r²SCAN run on GeSc2S2Te2 in #44, uniaxial [010] strain of +1.5% finished: lattice parameter a = 5.483 angstrom, b-axis length = 5.832 angstrom, unit-cell edge length c = 11.16 angstrom, mass density = 4.486 g/cc, nearest-neighbor distance averaged over all atoms = 2.575 angstrom, distance from scandium to the closest atom in its first coordination shell = 2.513 angstrom
GGA-PBEsol run on NbSi2C3 in #156 finished: cell volume per atom = 11.5 Å³/atom
HSE run on SnMn8 in #139, uniaxial [001] strain of -1% finished: calculated electronic band gap = 0.00 eV
GGA-PBEsol run on Nb2ZrTi3GeSi2 in #38 finished: enthalpy of formation = -0.75 eV atom⁻¹